Calculated properties

crystal; space group; system; method; remark; result; expt.
HfZrO4; Pmmn; neutral Hf vacancy, 48-atom cell, from the pure elements; SevenNet-0 (machine-learned potential); -; E_f 15.9 eV; -
ordered Sn1.5Ge0.5C; P3m1, no. 156; (11-20) face, 7.6 Å thick; DFT (PBE); doubtful: it includes the strain energy of another functional's geometry; surface energy 0.7 J/m^2; -
WTiS2Te2; P-6m2, no. 187; neutral Ti on the Te site, periodic cell with 24 atoms; PBE+D3(BJ); -; "electronic density of states near the Fermi level (within about 0.4 eV) 0.510 states/eV per atom; electron spin polarization in an energy window around EF 0.19 %; maximum local spin moment 0.518 μ_B"; -
Ge2Sb2Se5; P-3m1; sheet, 1 layer; HSE06@PBE; -; calculated E_gap 0.9 eV; -
TaSnSe4; P2/m; sheet, 2 layers; LDA (VWN); -; electronic density of states near the Fermi level (within about 0.2 eV) 0.411 states/eV per atom; -
MnVO4; Cmmm; Ti substituting for V, 25% Ti; DFT (PBEsol); -; "total magnetic moment per cell 12.99 μ_B; maximum local spin moment 2.343 μ_B"; -
Ta2O5 (tantalum pentoxide); Cmmm, no. 65; (0 1 0) face, 19.7 Å thick; PET-OMAD-S (machine-learned potential); -; surface energy 0.8 J/m^2; -
InBi (indium bismuthide); -; (100)-cut slab, ~12 Å thick, outermost Bi replaced by As; DFT (PBE); doubtful; electronic density of states near the Fermi level (within about 0.2 eV) 0.350 states/eV per atom; -
ReMoW2S8; -; 2D sheet; r2SCAN+SOC; -; electron work function 4.4 eV; -
ZrTe2 (zirconium ditelluride); P-3m1, no. 164; 2D sheet, number of layers: 2; PBE+D3(BJ); -; energy of cleavage 0.6 J/m^2; -
ordered W0.5Mo0.5; Pmm2, no. 25; Zr substitutional on W (site 3 of 4), 1 of 16 replaced; SevenNet-0 (machine-learned potential); -; substitutional energy 0.2 eV; -
MoP (molybdenum phosphide); P-6m2, no. 187; -; DFT (PBE); -; "electronic density of states near the Fermi level (within about 0.2 eV) 0.379 states/eV per atom; average band velocity magnitude at EF 6.332 10⁵ m/s"; -
MoPt; Pmma; (001) surface, 9.8 Å film; DFT-LDA; -; electron work function 5.4 eV; -
Ga2ScAlO6; P1; -; WC; doubtful: it includes the strain energy of another functional's geometry; ΔHf -2.7 eV/atom; -
Fe2CoNi; Pmmm, no. 47; (1 1 0) face, 4.0 Å thick; DFT (r2SCAN); -; net magnetization 2.1 Bohr magnetons per atom; -
WS2; P63/mmc; sheet, 2 layers; PBE+D3(BJ); -; direction-averaged hole mass mh (harmonic mean) 0.885 m_e; -
PdPtS2; -; (100)-cut slab, ~9 Å thick ({101} of the parent tetragonal lattice); DFT (r2SCAN); -; E_vac − E_CBM 5.2 eV; -
ordered GeSe0.5Te0.5; P21/m, no. 11; 2D sheet, 1 monolayer; r2SCAN+rVV10; -; energy of cleavage 0.4 J/m^2; -
tetragonal diiron boride; -; (1 0 1) face, 8.0 Å thick; DFT (PBEsol); -; "electronic density of states near the Fermi level (within about 0.2 eV) 0.794 states/eV per atom; electron spin polarization in an energy window around EF -28.76 %; maximum local spin moment 2.352 μ_B"; -
LiBeAs; P4/nmm; (100) surface, 9.4 Å film; DFT (PBEsol); -; ionization energy 4.3 eV; -
ordered Sr1.5Ca0.5ZnN2; Amm2, no. 38; -; DFT (PBEsol); -; "crystal density 4.528 g/cm3; mean distance to the closest neighbouring atom 2.084 Å; a-axis length 5.328 Å; lattice constant b 5.335 Å; lattice parameter c 12.64 Å; average distance from Ca to its 5 nearest neighbors 2.616 Å"; -
rock-salt SmO; -; -; DFT (PBEsol); doubtful; "electronic density of states near the Fermi level (within about 0.4 eV) 2.575 states/eV per atom; electron spin polarization in an energy window around EF 93.17 %"; -
AgCu2; P-3m1, no. 164; (10-10) face, 9.3 Å thick; DFT (r2SCAN); -; surface energy 1.2 J/m^2; -
C3Si3N8; Pm, no. 6; neutral N vacancy (site 4 of 8), periodic cell with 42 atoms; PBE+D4; -; "total magnetic moment per cell 0.975 μ_B; maximum local spin moment 0.471 μ_B"; -
Hf2ZrN2; P2/m; -; PET-MAD-S 1.6 (machine-learned potential); -; ΔHf -1.6 eV/atom; -
3R-niobium disulfide; R3m, no. 160; 2D sheet, number of layers: 2; rVV10; -; electron work function 6.3 eV; -
ordered YTa0.5Nb0.5O4; C2, no. 5; N substitutional on O (site 2 of 4), x_N = 12.5%; mBJ; -; calculated energy gap between occupied and unoccupied states 2.706 eV; -
ordered Cd0.5Mg0.5BrI; Pmm2, no. 25; Te substitutional on I (next to 2 Cd), 1 of 8 replaced; DFT (PBE); doubtful: it includes the strain energy of another functional's geometry; substitutional energy 1.6 eV; -
ordered Hg0.5Zn0.5S0.75Se0.25; P3m1, no. 156; neutral S vacancy (next to 1 Hg and 3 Zn), 32-atom cell, chemical potentials of the pure elements; MACE-MPA-0 (machine-learned potential); -; E_f 2.0 eV; -
BaZrPI; R3m, no. 160; (11-20) face, 4.1 Å thick; DFT (PBEsol); -; electron work function 2.5 eV; -
Bi2Sb2Se3Te3; -; sheet; hybrid DFT (HSE06); -; ionization energy 5.7 eV; -
quartz (silica); P3121, no. 152; (0001) face, 9.1 Å thick; DFT (PBE); -; E_vac − E_CBM 4.4 eV; SiO2 (amorphous): electron affinity = 0.9 eV (300 K, approximate)